Q: What does SevenNet-l3i5 (machine-learned potential) give for Zr6IrSe2 in P-62m, #189?
A: The lowest optical phonon at the zone centre (negative if imaginary) is 41.65 cm⁻¹.